Simulation summary

Within PBE, a substitutional Zr impurity at the La site (site 2 of 2) in cubic lanthanum sesquioxide (on 1 of 16 sublattice sites) (remark: doubtful) is found to have a ΔE_sub of 1.49 eV.

Within r²SCAN+rVV10, Bi substituting for Te in PtMoSe3Te [P3m1] (1 in 4) (remark: doubtful: it includes the strain energy of another functional's geometry) is found to have a ΔE_sub of 1.08 eV.

A substitutional In impurity at the Hg site in Hg2ZnTe3 [C2] (on 1 of 8 sublattice sites) was studied in PET-OMat-S (machine-learned potential), where its ΔE_sub equals -0.10 eV.

Within PBE+D3(BJ), a substitutional As impurity at the S site in ordered Cd0.5Zn0.5Se0.5S0.5 [I212121] (on 1 of 8 sublattice sites) (remark: doubtful: it includes the strain energy of another functional's geometry) is found to have a ΔE_sub of 2.34 eV.

Within MACE-MPA-0 (machine-learned potential), a substitutional Si impurity at the N site (next to 6 Sc) in ordered Sc0.75Al0.25N [Pm-3m] (on 1 of 16 sublattice sites) is found to have a ΔE_sub of 7.18 eV.

Within optB88-vdW, Br substituting for S in Hf2S [P63/mmc] (1 in 8) (remark: doubtful: it includes the strain energy of another functional's geometry) is found to have a ΔE_sub of 2.44 eV.

A substitutional Au impurity at the Pd site in PdS2 (palladium disulfide) [Pbca] (on 1 of 8 sublattice sites) was studied in LDA (remark: doubtful: it includes the strain energy of another functional's geometry), where its ΔE_sub equals 1.47 eV.

A substitutional In impurity at the Ti site (site 1 of 2) in ordered Zr0.25Ti0.75O2 [C222] (on 1 of 9 sublattice sites) was studied in LDA (remark: doubtful: it includes the strain energy of another functional's geometry), where its ΔE_sub equals 7.06 eV.

Within r²SCAN, a substitutional Pb impurity at the Ga site in ordered Cd0.5Zn0.5Ga2O4 [F-43m] (on 1 of 8 sublattice sites) (remark: doubtful: it includes the strain energy of another functional's geometry) is found to have a ΔE_sub of 4.12 eV.

Si substituting for Al in CuPt-ordered GaAlAs2 [R3m] (1 in 7) was studied in PET-OMAD-S (machine-learned potential), where its ΔE_sub equals 0.91 eV.

A substitutional Ti impurity at the In site in CuInF4 [C2/m] (on 1 of 5 sublattice sites) was studied in MACE-MPA-0 (machine-learned potential), where its ΔE_sub equals -3.34 eV.

A substitutional Sb impurity at the Ge site in GeSi5 [P-1] (on 1 of 4 sublattice sites) was studied in RPBE (remark: doubtful: it includes the strain energy of another functional's geometry), where its ΔE_sub equals 0.95 eV.

Within LDA, a substitutional Ta impurity at the Zr site in ordered Zr0.5Ti0.5Si2 [F222] (on 1 of 6 sublattice sites) (remark: doubtful: it includes the strain energy of another functional's geometry) is found to have a ΔE_sub of 0.04 eV.

Hf substituting for Nb in Zr2TaNbN4 [Pmm2] (1 in 4) was studied in PET-MAD-S 1.6 (machine-learned potential), where its ΔE_sub equals -1.21 eV.

Within PBE, a substitutional Sb impurity at the Se site in ordered CdS0.5Se0.5 [R3m] (on 1 of 7 sublattice sites) is found to have a ΔE_sub of 2.31 eV.

Within PET-MAD-S 1.6 (machine-learned potential), a substitutional Sc impurity at the Zr site in ordered Hf0.75Zr0.25C [Pmmm] (on 1 of 4 sublattice sites) is found to have a ΔE_sub of 0.84 eV.

A substitutional Te impurity at the As site in In3AsSb2 [Cm] (on 1 of 5 sublattice sites) was studied in r²SCAN+rVV10 (remark: doubtful), where its ΔE_sub equals 0.11 eV.

Within LAK, Al substituting for Sn (next to 5 S and 1 Se) in Sn2S3Se [Ima2] (1 in 8) (remark: doubtful: it includes the strain energy of another functional's geometry) is found to have a ΔE_sub of -0.33 eV.

A substitutional Cs impurity at the Rb site in RbMo3Te3 [P63/m] (on 1 of 4 sublattice sites) was studied in LDA, where its ΔE_sub equals -0.09 eV.

Within PET-OMAD-S (machine-learned potential), In substituting for B (site 1 of 3) in B3Al4NAs6 [Cm] (1 in 9) is found to have a ΔE_sub of -0.60 eV.

Within PBE, a substitutional B impurity at the N site in Ti2CN [R-3m] (on 1 of 7 sublattice sites) (remark: doubtful: it includes the strain energy of another functional's geometry) is found to have a ΔE_sub of 2.65 eV.

A substitutional Ga impurity at the Sn site in zinc-blende tin monocarbide (on 1 of 16 sublattice sites) was studied in PBEsol, where its ΔE_sub equals 0.25 eV.

Within LAK, S substituting for Se (site 3 of 4) in HfSn3Se8 [P2/m] (1 in 16) (remark: doubtful: it includes the strain energy of another functional's geometry) is found to have a ΔE_sub of -0.25 eV.

A substitutional P impurity at the O site (site 7 of 8) in ordered Mg0.125Zn0.875O [P3m1] (on 1 of 24 sublattice sites) was studied in SevenNet-l3i5 (machine-learned potential), where its ΔE_sub equals 4.03 eV.

A substitutional C impurity at the F site in Li2F [P-3m1] (on 1 of 9 sublattice sites) was studied in PBEsol (remark: doubtful: it includes the strain energy of another functional's geometry), where its ΔE_sub equals 8.24 eV.

A substitutional Sc impurity at the Mo site in TaMoSe3Te [P3m1] (on 1 of 4 sublattice sites) was studied in rVV10, where its ΔE_sub equals -0.59 eV.

Within PBEsol, Hf substituting for Ti in Ti3AlC [Pm-3m] (1 in 24) is found to have a ΔE_sub of 0.36 eV.

Within PET-OMAD-S (machine-learned potential), a substitutional Nb impurity at the Ta site in TaWS2Se2 [P-6m2] (on 1 of 4 sublattice sites) (remark: doubtful: it includes the strain energy of another functional's geometry) is found to have a ΔE_sub of -0.16 eV.

Eu substituting for Rb (next to 4 As, 4 Ca, 4 Rb and 2 Sb) in Rb2Ca2AsSb [P4mm] (under +1.5% of biaxial strain in the (001) plane, 1 in 8) was studied in PET-OMat-S (machine-learned potential), where its ΔE_sub equals 0.47 eV.

Within rVV10, Hf substituting for Nb in VTaNbC3 [P3m1] (1 in 4) (remark: doubtful: it includes the strain energy of another functional's geometry) is found to have a ΔE_sub of -1.13 eV.

Within PBE, a substitutional Se impurity at the S site in ordered PbTe0.5S0.5 [R-3m] (biaxial ε∥ = -1.5% in (0001) ({111} in cubic indices), 1/7 substitution) is found to have a ΔE_sub of -0.02 eV.

Within SevenNet-0 (machine-learned potential), a substitutional N impurity at the O site (next to 3 Mg and 3 Zn) in Mg2ZnO3 [P-3m1] (biaxial ε∥ = +3% in (0001) ({111} in cubic indices), 1/12 substitution) is found to have a ΔE_sub of 4.42 eV.